First-principles data

r2SCAN meta-GGA run on Y2IrPt3Si4 in No. 115 finished: yttrium 4d occupation number per atom = 2.2, occupied Y 4d band center relative to the Fermi level = -3.05 eV, iridium 5d occupation number per atom = 8.1, occupied Ir 5d band center relative to the Fermi level = -3.70 eV, platinum 5d occupation number per atom = 8.9, occupied Pt 5d band center relative to the Fermi level = -4.93 eV
r2SCAN meta-GGA run on LaPdZnSi2 in No. 119 finished: lanthanum 5d occupation number per atom = 2.4, occupied La 5d band center relative to the Fermi level = -2.78 eV, lanthanum 4f occupation number per atom = 0.2, occupied La 4f band center relative to the Fermi level = -2.06 eV, palladium 4d occupation number per atom = 9.3, occupied Pd 4d band center relative to the Fermi level = -3.69 eV
r2SCAN meta-GGA run on La8FeAg2 in No. 12 finished: lanthanum 5d occupation number per atom = 2.3, occupied La 5d band center relative to the Fermi level = -1.16 eV, lanthanum 4f occupation number per atom = 0.1, occupied La 4f band center relative to the Fermi level = -0.86 eV, iron 3d occupation number per atom = 6.6, occupied Fe 3d band center relative to the Fermi level = -2.29 eV
r²SCAN+rVV10 run on C19H17NS2 in No. 2 finished: sulfur 3p occupation number per atom = 3.9, occupied S 3p band center relative to the valence band maximum = -2.67 eV
r2SCAN meta-GGA run on MoCrP in Pnma finished: molybdenum 4d occupation number per atom = 5.4, occupied Mo 4d band center relative to the Fermi level = -3.16 eV, chromium 3d occupation number per atom = 5.2, occupied Cr 3d band center relative to the Fermi level = -2.49 eV, phosphorus 3p occupation number per atom = 3.5, occupied P 3p band center relative to the Fermi level = -5.64 eV
r²SCAN+rVV10 run on C11H10BrNO2 in No. 4 finished: carbon 2p occupation number per atom = 2.7, occupied C 2p band center relative to the valence band maximum = -4.52 eV, hydrogen 1s occupation number per atom = 0.7, occupied H 1s band center relative to the valence band maximum = -4.97 eV, oxygen 2p occupation number per atom = 4.6, occupied O 2p band center relative to the valence band maximum = -2.94 eV
r²SCAN+rVV10 run on TlHg6Se4Br5 in No. 87 finished: thallium 6s occupation number per atom = 2.0, occupied Tl 6s band center relative to the valence band maximum = -3.55 eV, thallium 6p occupation number per atom = 0.8, mercury 5d occupation number per atom = 9.9, occupied Hg 5d band center relative to the valence band maximum = -6.02 eV, selenium 4p occupation number per atom = 4.6
r2SCAN meta-GGA run on CaNi4Si2 in No. 140 finished: nickel 3d occupation number per atom = 8.9, occupied Ni 3d band center relative to the Fermi level = -2.09 eV, silicon 3p occupation number per atom = 3.3, occupied Si 3p band center relative to the Fermi level = -4.02 eV